## a 4-atom Cu cluster on bare TiN(100), unreacted with the surface
RPBE results
remark: the same calculation in r2SCAN+rVV10 missed its lab check
energy of the heaped or upright form less the flat-lying form: 0.04 eV

## Pt_5 cluster adsorbed on W(110), prior to any reaction with the substrate
r2SCAN+rVV10 results
remark: this method missed its lab check
energy of the heaped or upright form less the flat-lying form: 2.43 eV

## 4-atom W cluster on the bare TaC(100) surface, prior to any reaction with the substrate
r2SCAN+rVV10 results
remark: this method missed its lab check
energy of the heaped or upright form less the flat-lying form: 2.82 eV

## a 4-atom Ta cluster on bare AlN(10-10), unreacted with the surface
DFT (PBEsol) results
remark: the same calculation in r2SCAN+rVV10 missed its lab check; the flat form isn't level
energy of the heaped or upright form less the flat-lying form: 0.92 eV

## Ti_5 on unpassivated Si(100) p(2×2) (buckled-dimer reconstruction), prior to any reaction with the substrate
DFT (PBEsol) results
remark: the same calculation in r2SCAN+rVV10 missed its lab check; an atom lies within the surface; a larger cell may hold a lower, longer shape; rests on an intact structure that is metastable against reacting with the surface; the flat form isn't level
energy of the heaped or upright form less the flat-lying form: 0.93 eV

## 3-atom In cluster on the unpassivated (001) surface of β-Mo<sub>2</sub>N-type tetragonal W<sub>2</sub>N, prior to any reaction with the substrate
DFT (PBEsol) results
remark: the same calculation in r2SCAN+rVV10 missed its lab check; the surface is metastable, as it has a lower form
energy of the heaped or upright form less the flat-lying form: 0.74 eV

## cluster of 6 Mo atoms on α-cristobalite SiO<sub>2</sub>(101) with 4.9 surface F per nm², prior to any reaction with the substrate
DFT (PBEsol) results
remark: the same calculation in r2SCAN+rVV10 missed its lab check; rests on an intact structure that is metastable against reacting with the surface; the flat form isn't level
energy of the heaped or upright form less the flat-lying form: -3.42 eV

## a 4-atom W cluster on bare α-Al2O3(0001), unreacted with the surface
HSE06+D3(BJ)//r2SCAN+rVV10 results
remark: the same calculation in r2SCAN+rVV10 missed its lab check; the program warned about an electronic state; the flat form isn't level
energy of the heaped or upright form less the flat-lying form: -0.27 eV